[DFT (PBEsol)] Ta2WC3 (C2/m), +1.2% axial strain in the [010] direction (remark: doubtful): strain energy Es = 2.105 meV/atom
[BLYP] Ti2Nb2VN5 (I4mm), under biaxial strain of +2% in the (100) plane (remark: doubtful): strain energy Es = 10.48 meV/atom
[r2SCAN meta-GGA] Hg3Zn3SeTe5 (P3m1), under biaxial strain of +1.5% in the (0001) plane: strain energy Es = 3.424 meV/atom, average in-plane stress (σxx + σyy)/2 (tensile > 0) = 1.197 GPa
[DFT (PBEsol)] Cu3In2AlO6 (P-3m1), under biaxial strain of +1% in the (10-10) plane: strain energy Es = 2.152 meV/atom, average in-plane stress (σxx + σyy)/2 (tensile > 0) = 2.942 GPa